formula & system & functional & remark & reaction energy ΔE$_{r}$ (E$_{FS}$ − E$_{IS}$) [eV] \\
\hline
Si_2O≡Si dangling bond near the Si(001)/HfSiO$_{4}$ interface & 0.7 Å into the Si from interface 1, the upper (001) face of Si against HfSiO4, total charge 0, reaction: among the atoms of Si• + HCl, a step that breaks O-Hf and O-H and forms Si-H and Si-Cl & r²SCAN & one path at one site in one model; the start was held apart, and is no minimum; not checked against measurements & -0.88 \\
a Si dangling bond (backed by two Si and one O) near the interface of HfO2 on Si(001) & 0.4 Å into the Si from interface 1, the upper (001) face of Si against HfO2, total charge 0, reaction: Si• + HCl → Si-Cl + H & r²SCAN & one path at one site in one model; the released atom ends up bonded, not free; the start was held apart, and is no minimum; the path dips below its end; the products have a lower arrangement; not checked against measurements & -0.89 \\
vacant O site near the boundary between non-crystalline ZrO$_{2}$ and non-crystalline Al$_{2}$O$_{3}$ & 5.4 Å into the amorphous ZrO2 from interface 1, total charge 0, reaction: the O vacancy + H2 → 2 H on its cations & r²SCAN & one path at one site in one model; the start was held apart, and is no minimum; the H2 is bound to the site; not checked against measurements & -1.61 \\
Si-centred dangling bond with mixed Si₂Ge back-bonding in HfO$_{2}$/SiO$_{2}$/Si$_{0.75}$Ge$_{0.25}$(001) strained to Si & 0.4 Å into the Si0.75Ge0.25 from interface 1, the upper (001) face of Si0.75Ge0.25 against SiO2, total charge 0, reaction: Si-H + H′2 → Si-H′ + HH′ & r²SCAN & one path at one site in one model; the same calculation in HSE06 missed its lab check & 0.35 \\
Si₂Ge≡Ge• centre near the SiO$_{2}$/relaxed Si$_{0.75}$Ge$_{0.25}$(001) interface & 1.4 Å into the Si0.75Ge0.25 from interface 1, total charge 0, reaction: Ge• + H2O → Ge-OH + H & r²SCAN & one path at one site in one model; the released atom ends up bonded, not free; the products have a lower arrangement; not checked against measurements & 0.79 \\
regular near-interface Si–Si bond in SiO$_{2}$/Si(001) model 3 & 1.6 Å into the Si from interface 1, total charge 0, reaction: Si-Si + H2S → Si-SH + H-Si & HISS & one path at one site in one model; an end point may not be fully relaxed; the products have a lower arrangement; not checked against measurements & 1.12 \\
regular silicon-oxygen bond near the interface of amorphous Al$_{2}$O$_{3}$ on amorphous SiO$_{2}$ & 0.4 Å into the amorphous Al2O3 from interface 1, total charge 0, reaction: among the atoms of Si-O + a free H atom, a step that breaks Al-O, Al-O and Al-O and forms Al-O and O-H & HSE06 & one path at one site in one model; not checked against measurements & 0.87 \\
As_2O≡Ga• centre near the interface of Al$_{2}$O$_{3}$ on cation-terminated In$_{0.5}$Ga$_{0.5}$As(001) & 0.5 Å into the In0.5Ga0.5As from interface 2, the lower cation-terminated (001) face of In0.5Ga0.5As against Al2O3, total charge 0, reaction: among the atoms of Ga-H + H′2, a step that breaks In-H and H-H and forms Ga-H, In-O and H-H & HSE06 & one path at one site in one model; the reactants have a lower arrangement; not checked against measurements & -0.53 \\
a Ge dangling bond (backed by three Ge) near the interface of HfO2 on Ge(001) & 0.7 Å into the Ge from interface 2, the lower (001) face of Ge against HfO2, total charge 0, reaction: Ge-H + HF → Ge-F + H2 & RPBE & one path at one site in one model; an end point may not be fully relaxed; the path dips below its start; not checked against measurements & 0.25 \\
Ga DB backed by three N atoms near the interface of SiO$_{2}$ with the polar faces of Al$_{0.25}$Ga$_{0.75}$N & 0.6 Å into the Al0.25Ga0.75N from interface 1, the metal face, (0001), of Al0.25Ga0.75N against SiO2, total charge 0, reaction: among the atoms of Ga• + HF, a step that breaks F-H and forms Al-F and O-H & HSE06 & one path at one site in one model; an end point may not be fully relaxed; the start is hardly a minimum; the path dips below its end; not checked against measurements & -1.03 \\
O-vacancy center near the interface of a nitrided SiO$_{2}$ gate dielectric on polar-oriented 4H-SiC & 2.3 Å into the amorphous SiO2 from interface 1, the Si face, (0001), of 4H-SiC against nitrided SiO2, total charge 0, reaction: among the atoms of Si-Si + HF, a step that breaks Si-Si and F-H and forms Si-H, Si-H and Si-F & HSE06 & one path at one site in one model; not checked against measurements & 0.21 \\
a regular Hf-O bond near the interface of orthorhombic Hf0.5Zr0.5O2(100) on amorphous Al2O3 & 0.0 Å into the amorphous Al2O3 from interface 1, total charge 0, reaction: among the atoms of Hf-O + H2, a step that breaks Hf-O and H-H and forms Zr-H, Al-H and O-H & r2SCAN+rVV10 & one path at one site in one model; not checked against measurements & 0.66 \\
As–As bonded As dangling bond with two further Ga back-bonds, close to the Al$_{2}$O$_{3}$-on-As-terminated GaAs(001) interface & 1.6 Å into the GaAs from interface 2, the lower As-terminated (001) face of GaAs against Al2O3, total charge 0, reaction: As-H + H2O → As-OH + H2 & RPBE & one path at one site in one model; an end point may not be fully relaxed; the path dips below its start; not checked against measurements & 0.28 \\
ordinary Ge-O bond near the interface of GeO$_{2}$ with Ge(001) & 1.4 Å into the amorphous GeO2 from interface 1, total charge 0, reaction: among the atoms of Ge-O + H2O, a step that breaks Ge-O and O-H and forms Ge-O and O-H & r²SCAN & one path at one site in one model; not checked against measurements & 0.26 \\
a regular Si-O bond near the interface of Si4O5N2 on Si(001) & 1.4 Å into the amorphous Si4O5N2 from interface 1, total charge 0, reaction: among the atoms of Si-O + HF, a step that breaks F-H and forms Si-F and O-H & r²SCAN & one path at one site in one model; not checked against measurements & 0.49 \\
Si₂Ge≡Ge• centre near the SiO$_{2}$/relaxed Si$_{0.5}$Ge$_{0.5}$(001) interface & 1.4 Å into the Si0.5Ge0.5 from interface 1, total charge 0, reaction: Ge-Cl + H2O → Ge-OH + HCl & HSE06 & one path at one site in one model; not checked against measurements & 0.76 \\